Computed values

We ran r²SCAN ΔSCF on a Ga atom (neighbours O at 1.80, 1.92 and 1.92 Å; H at 1.55 Å; nearest metal Ga at 2.85 Å; 1.55 Å from the defect) at an O vacancy holding one H (charge -1; as H on metal; the missing O was bonded to 2 In and 1 Ga; nearest metals In at 1.9 Å, In at 1.9 Å, Ga at 1.9 Å, In at 3.3 Å and Ga at 3.5 Å) in amorphous In-Ga oxide (In:Ga = 1:2) (remark: not checked against measurements; a learned potential made the glass; metals trap two of the electrons, and in HSE06 such forms are almost never as stable as charge +1; without the cell's charged background, about 0.2 eV higher per unit of positive charge) and found that its Ga 2p XPS binding energy shift vs. the mean over Ga atoms in the defect-free film is -0.01 eV. When an O atom (bonded to 2 In and 1 Ga; 3.60 Å from the defect) at interstitial H (charge -1; as a hydroxyl; nearest metals Ga at 2.4 Å, Ga at 2.5 Å, In at 2.5 Å, Ga at 3.3 Å and Ga at 3.5 Å) in In-Ga-Zn oxide (amorphous, 1:4:1 metal atomic ratio) is calculated with LAK on r²SCAN geometries (remark: such values missed their lab check; a learned potential made the glass; the structure isn't a minimum in HSE06; metals trap two of the electrons, and in HSE06 such forms are almost never as stable as charge +1; includes a lasting rearrangement of the glass), the ¹⁷O quadrupolar coupling constant C_Q is 4.96 MHz. We ran HSE06 on r²SCAN geometries on an O atom (bonded to 4 Zn; 3.01 Å from the defect) at interstitial H (charge -1; as H on metal; nearest metals Zn at 1.6 Å, Zn at 1.7 Å, Zn at 2.9 Å, Zn at 3.2 Å and Zn at 3.2 Å) in amorphous In-Zn mixed oxide with a molar In-to-Zn ratio of 1:5 (remark: such values missed their lab check; a learned potential made the glass; usually not the lowest form at this charge; includes a lasting rearrangement of the glass) and found that its ¹⁷O quadrupolar coupling constant C_Q is 1.59 MHz. When the second transition state in the aqueous cleavage of the Si-O bond of Si(OH)3-OAs(OH)2 (a cluster model of arsenic-doped oxide) by H2PO4⁻ (3 further explicit waters, etchant at 1 mol/L, associative path; at this point: Si-O breaks and H transfer) is calculated with ωB97M-V/SMD//B3LYP-D4, the Si-O Wiberg bond order (bond to the leaving group) is 0.38, the IAO partial charge of the central Si is 1.86 e and the leaving-oxygen IAO charge is -0.86 e. When an O atom (neighbours Ga at 1.84 Å (which has 4 O), Zn at 2.04 Å (5 O), In at 2.15 Å (5 O), In at 2.50 Å (5 O); 2.38 Å from the defect) at an O vacancy with one H 4.3 Å away (charge +1; as H on metal; the missing O was bonded to 3 Ga and 1 Zn; the metals nearest to the vacant site are Ga at 2.1 Å, Zn at 2.2 Å, Ga at 2.4 Å, Ga at 2.5 Å and Ga at 3.1 Å) in underdense amorphous InGaZnO₄ of density 5.53 g/cm³ is calculated with DFT (r2SCAN) (remark: not checked against measurements; a learned potential made the glass; the structure isn't a minimum in HSE06; without the cell's charged background, about 0.2 eV higher per unit of positive charge; with the core hole its sign may differ), the O 1s binding energy shift without final-state effects, relative to the O average in the defect-free film is 0.34 eV and the initial-state O 1s core-level shift (CLS) from the same atom's binding energy in the pristine structure is 0.75 eV. We ran r²SCAN+rVV10 on the reaction AsH3(g) + Cl* → AsH2* + HCl(g) (exchange with a surface group; the two bonds swap partners) at a surface Sn atom next to Ge on Cl-covered Ge(001)-2×1 (2.56 nm² cell) (remark: not checked against measurements) and found that its activation barrier relative to the adsorbed state is 0.77 eV, its TS energy vs. separated reactants is 0.56 eV, its ΔE‡_rev (adsorbed products) is 0.74 eV and its ΔE‡_overall, largest rise from any state to a subsequent one, desorption step included is 0.77 eV. We ran DFT-PBEsol on Sc-substituted wurtzite Zn₀.₆₇Mg₀.₃₃O (cation-site fraction 12.5%) with compensating cation vacancies (cation-site fraction 6.25%) (fully relaxed, single Zn₂₃Mg₁₆Sc₆O₄₈ SQS, single domain) (remark: the same calculation in r2SCAN+rVV10 missed its lab check; uncertain, as one strain is very soft) and found that its piezoelectric charge constant d31 is -23.8 pm/V and its piezoelectric charge constant d15 is -7.4 pm/V. We ran HSE06 on r²SCAN geometries on an O atom (bonded to 2 Ga and 1 Zn; 2.79 Å from the defect) at interstitial H (charge -1; as a hydroxyl; nearest metals Ga at 2.5 Å, Ga at 2.5 Å, Ga at 2.6 Å, Ga at 3.0 Å and Ga at 3.1 Å) in amorphous Ga-Zn mixed oxide with a molar Ga-to-Zn ratio of 2:1 (remark: such values missed their lab check; a learned potential made the glass; metals trap two of the electrons; includes a lasting rearrangement of the glass) and found that its ¹⁷O quadrupolar coupling constant C_Q is 5.58 MHz. When a Ga atom (bonded to 6 O at 1.92 to 2.05 Å) in amorphous In-Ga mixed oxide with a molar In-to-Ga ratio of 3:1 (quenched sample no. 6, free of defects) is calculated with HSE06 on r²SCAN geometries (remark: such values missed their lab check; a learned potential made the glass), the ⁷¹Ga NMR quadrupolar coupling parameter C_Q is 12.5 MHz. When N on O's site in HfZrO4 (space group Pc) (on the O site with 2 Hf + 2 Zr neighbours at a mean 2.19 Å, net spin 1 μB at charge +6 and 0 μB at charge +5) is calculated with hybrid DFT (HSE06) (remark: it has rearranged away from the named sites; one charge is never the lowest (negative U); an unsure charge correction; a lower structure may be missing), the generalized coordinate change ΔQ, charge states +6/+5 is 3.50 amu^½ Å and the maximum atomic displacement between charge states +6 and +5 is 0.17 Å. We ran optB88-vdW//rev-vdW-DF2 on MoBr4 adsorbed on Mo(110) precovered with 7.1 CH3 per nm² (1.12 nm² cell) (remark: the same calculation in rev-vdW-DF2 missed its lab check on clean surfaces) and found that its chemisorption or physisorption energy (negative if bound) is -1.37 eV. We ran DFT (r2SCAN) on cubic Mo₃Si (space group No. 223) (Cr₃Si prototype, [100] tensile loading, all other stresses zero) (remark: past the first instability in r2SCAN) and found that its lowest phonon frequency at 20% tensile strain (small-supercell wavevectors, translational modes excluded, negative if imaginary) is -1.85 THz and its lowest phonon frequency at 22.5% tensile strain (small-supercell wavevectors, translational modes excluded, negative if imaginary) is -3.18 THz. We ran RPBE on P substituting for Cu at the Σ5 (210)[001] symmetric tilt grain boundary in fcc Cu (one P atom per 0.14 nm² of boundary, pulled along its normal at 0 K with the lateral lattice held, 30-site bicrystal 3.6 Å across at its narrowest with boundaries 12 Å apart) (remark: not checked against measurements) and found that its change in ideal tensile strength relative to the clean grain boundary is -19.5 %. When a gain peak (mostly the symmetric C-H stretch of CH2 bonded to two C; the higher in wavenumber of 2 such) in the infrared difference spectrum (after less before, reacting groups only, field normal to the surface, 20 cm-1 line width) of the step O-H* + Ir(EtCp)(cod) → O-Ir(cod)* + EtCpH (cod = 1,5-cyclooctadiene) on α-cristobalite SiO2(101) with 4.9 single silanols per nm² (1.6 nm² cell) is calculated with r²SCAN+rVV10 (remark: not checked against measurements; the product may have lower forms), the height-matched single-line IR intensity gained per simulation cell is 53 km/mol. We ran binary-encounter-Bethe (BEB) theory on G0W0 levels//ωB97X-D3(BJ) on gaseous WH4 (name: tungsten tetrahydride) (remark: not checked against measurements) and found that its Maxwellian electron-impact ionization rate coefficient at Te = 2 eV is 3.4e-16 m³/s, its Maxwellian electron-impact ionization rate coefficient at Te = 3 eV is 2.5e-15 m³/s, its Maxwellian electron-impact ionization rate coefficient at Te = 5 eV is 1.5e-14 m³/s and its Maxwellian electron-impact ionization rate coefficient at Te = 10 eV is 6.8e-14 m³/s. When Cu on Si's site in RuSi (space group Pm-3m) is calculated with DFT (r2SCAN) (remark: not checked against measurements; may not be converged with the cell's size), the heat of solution of copper (references: bulk Cu and bulk Si) is 0.60 eV. When the ligand transfer F* + HI → I* + HF, which hands I to a top Hf atom (originally bonded to 6 F) on (100) surface of HfF₄ (surface area of 1.52 nm² per cell) is calculated with r²SCAN+rVV10, the r(I–Hf) for the newly formed bond, product is 2.68 Å. When the NbOI₂-type TiOI₂ monolayer (uniform switching path, fixed lattice constants, at the barrier top) is calculated with r²SCAN+rVV10 (remark: not checked against measurements), the shortest Ti-O bond distance (Ti coordination number 6) is 1.70 Å, the longest Ti-O distance for 6-coordinate Ti is 2.10 Å, the shortest Ti-I bond distance (Ti coordination number 6) is 2.79 Å and the longest Ti-I distance for 6-coordinate Ti is 2.81 Å. We ran LC-ωPBE-D3(BJ)/SMD//B3LYP-D4 on HF₂⁻-mediated Si–N bond breaking in the Si(OH)₃-NH₂ cluster model of silicon nitride in water (no further explicit solvent waters, etchant at 1 M, associative pathway) (remark: this method missed its lab check; with so few waters the separated reactants lie too high, so the etchant seems too reactive) and found that its G(reactant complex) − G(separated reactants) at 25 °C is 2.7 kJ/mol, its G_rel of the 1st TS (forming Si–F bond, 25 °C, zero at separated reactants) is 44.6 kJ/mol, its relative free energy ΔG of the adduct IM1 at 25 °C (separated reactants taken as zero) is 19.5 kJ/mol, its Gibbs free energy of the second transition state (H transfer) relative to the separated reactants at 25 °C is 58.3 kJ/mol, its free energy of intermediate 2 (an adduct) with respect to the isolated reactants at 25 °C is -12.2 kJ/mol and its free energy at 25 °C of the third activated complex (cleavage of the Si-N bond) with the separated reactants taken as zero is 3.1 kJ/mol. We ran DFT (r2SCAN) on a Zn atom (bonded to 4 O at 1.89 to 2.02 Å) in In-Ga-Zn oxide (amorphous, 2:1:3 metal atomic ratio) (quenched sample no. 7, free of defects) (remark: such values missed their lab check; a learned potential made the glass) and found that its nuclear quadrupole coupling constant C_Q of ⁶⁷Zn is 13.7 MHz and its electric-field-gradient (EFG) asymmetry η is 0.81. When an O atom (neighbours Zn at 1.93 Å (which has 4 O), Zn at 2.11 Å (4 O), In at 2.18 Å (5 O), In at 2.33 Å (5 O); 2.49 Å from the defect) at an O vacancy (charge +2; the missing O was bonded to 1 In and 3 Zn; nearest metals Zn at 2.2 Å, In at 2.3 Å, Zn at 2.5 Å, Zn at 2.5 Å and Zn at 3.4 Å) in amorphous In-Ga-Zn oxide (In:Ga:Zn = 3:1:2) (1 eV broadening, energy scale calibrated to ZnO's measured peak) is calculated with LAK with a full core hole on r²SCAN geometries (remark: such values missed their lab check; a learned potential made the glass), the O K-edge onset energy (σ = 0.25 Mb) is 531.12 eV, the O K-edge XAS centroid (528–548 eV) is 538.25 eV, the 1st peak energy in O K-XANES (of 5 peaks) is 532.3 eV, the O K-edge NEXAFS peak energy (2nd peak out of 5) is 533.7 eV, the O K-edge photoabsorption peak location (no. 3 of 5) is 535.4 eV and the X-ray absorption peak energy Ep (O K edge, 4th of 5 peaks) is 539.4 eV. We ran hybrid DFT (HSE06) on an O atom (bonded to 3 Ga at 1.88 to 2.00 Å; 2.9 Å from the defect's centre; 4.8 Å into the amorphous InGaZnO4 from the other interface) at an O vacancy (charge 0; 6.5 Å into the amorphous InGaZnO4 from the interface) in a stack of non-crystalline HfO₂ layer over a non-crystalline InGaZnO₄ underlayer (remark: one small model of the interface) and found that its ground-state IAO charge of O is -0.76 e. We ran DFT (r2SCAN) on interstitial He in WN (space group Pm-3m) (most stable site, He next to 6 N) (remark: rough, from a coarse k-mesh) and found that its relaxation volume ΔV_rel is 1.5 Å³. When Re on Mo's site in amorphous MoN (mean over sites) is calculated with DFT (r2SCAN) (remark: not checked against measurements; a learned potential made the glass), the E_sub (vs. bulk Re and bulk Mo) is 1.01 eV. We ran HSE06 on r²SCAN geometries on interstitial N atom at a perfect basal ⟨a⟩ screw dislocation in hexagonal GaN (space group No. 186) (Burgers vector 1/3⟨11-20⟩, line along ⟨11-20⟩, core structure: shuffle set, in the middle of a six-membered ring, one defect per 12.7 Å of line) (remark: not checked against measurements) and found that its +2/+1 charge-state transition energy in the bulk crystal, away from the dislocation, referenced to the bulk valence band edge is 0.32 eV, its +1/0 charge-state transition energy in the bulk crystal, away from the dislocation, referenced to the bulk valence band edge is 2.00 eV and its 0/-1 charge-state transition energy in the bulk crystal, away from the dislocation, referenced to the bulk valence band edge is 2.60 eV. When gaseous SiCl2(py) (name: dichloro(pyridine)silicon) is calculated with CCSD(T)//ωB97X-D3(BJ) (remark: not checked against measurements), the vertical ionization energy is 8.09 eV, the first adiabatic ionization energy is 7.19 eV, the electron affinity at the fixed neutral geometry is 0.70 eV, the EA_ad is 1.23 eV and the VDE (anion) is 1.53 eV. When an antiparallel bilayer of CdI₂-type ZnBr₂ with AbC AcB stacking (site order: bottom to top, uppercase = anion) is calculated with HSE06-D3(BJ) on r²SCAN+rVV10 geometries (remark: not checked against measurements), the potential step (top vacuum minus bottom vacuum) is 0.9 mV. When Ta on Zr's site next to a vacancy of O in monoclinic ZrO2 (space group P21/c) (charge 0, spin 1/2, on the O site with 4 Zr at a mean 2.21 Å, about C1 symmetry, nucleus: Zr with 6 O at 2.08 to 2.22 Å, 3.34 Å from the atom with the most spin) is calculated with DD-PBE0 on HSE06 geometries (remark: not checked against measurements), the quadrupolar coupling constant of ⁹¹Zr is -41.0 MHz. We ran DD-PBE0 on HSE06 geometries on Cr(C) in diamond (C) (charge -1, spin 1/2, about D2d symmetry, nucleus: Cr with 12 C at 1.78 to 2.57 Å, part of the defect and with the most spin) and found that its atomic spin population (Voronoi partitioning) is 0.935 electrons. When Ni migration by the vacancy mechanism in HfC (space group Fm-3m) (on Hf's site, paired with a vacancy of Hf) is calculated with RPBE on r²SCAN geometries (remark: the same calculation in r2SCAN missed its lab check; a lower path may be missing), the activation energy of diffusion at a fixed vacancy concentration is 2.28 eV. We ran RPBE on rescaled rev-vdW-DF2 geometries on H penetration into stepped Rh(211) (1.4 H/nm², most stable site at depth ≤ 2.15 Å → most stable site at 2.15–4.3 Å depth) (remark: the same calculation in rev-vdW-DF2 missed its lab check) and found that its energy barrier for the entire pathway, neglecting zero-point vibrational energy is 0.51 eV. We ran LAK ΔSCF on r²SCAN geometries on an In atom (with a share of the trapped electrons; neighbours O at 2.14, 2.18 and 2.23 Å; nearest metal Ga at 2.65 Å; 2.83 Å from the defect) at interstitial H (charge -1; as a hydroxyl; nearest metals Zn at 2.6 Å, Zn at 2.6 Å, Zn at 2.6 Å, Ga at 2.7 Å and Zn at 2.7 Å) in In-Ga-Zn oxide (amorphous, 1:3:6 metal atomic ratio) (remark: not checked against measurements; a learned potential made the glass; metals trap two of the electrons, and in HSE06 such forms are almost never as stable as charge +1; includes a lasting rearrangement of the glass; without the cell's charged background, about 0.2 eV higher per unit of positive charge) and found that its In 3d XPS binding energy shift vs. the mean over In atoms in the defect-free film is -0.13 eV.